We ran hybrid DFT (HSE06) on cubic AlIrOsZr (F-43m, no. 216) and found that its calculated minimum vertical band gap is 1.109 eV. When hexagonal ScCaKF$_{6}$ (P-6, no. 174) is calculated with revTPSS, the formation enthalpy is -3.6 eV per atom. We ran r2SCAN+rVV10 on monoclinic PtSnMoS$_{6}$ (Cm, no. 8) and found that its near-Fermi-level density of states (DOS, window half-width ≈ 0.2 eV) is 0.296 states/eV per atom. We ran DFT (r2SCAN) on monoclinic GaInAlBSb$_{2}$As$_{2}$ (Pm, no. 6) and found that its cell volume per atom is 24 Å³/atom. We ran hybrid DFT (HSE06) on rhombohedral BiSrBaBr (R-3m, no. 166) and found that its calculated E$_{gap}$ is 2.2 eV. When trigonal ordered PtS$_{0.75}$Se$_{1.25}$ (P3m1, no. 156) is calculated with rev-vdW-DF2, the near-Fermi-level density of states (DOS, window half-width ≈ 0.4 eV) is 0.208 states/eV per atom. When tetragonal SnHgCuNaSe$_{4}$ (I-4, no. 82) is calculated with DFT (r2SCAN), the lowest zone-centre optic mode frequency (negative when imaginary) is 31.76 1/cm. We ran DFT (r2SCAN) on tetragonal Au$_{2}$PSe$_{4}$ (I-42m, no. 121) and found that its near-Fermi-level density of states (DOS, window half-width ≈ 0.2 eV) is 0.708 states/eV per atom.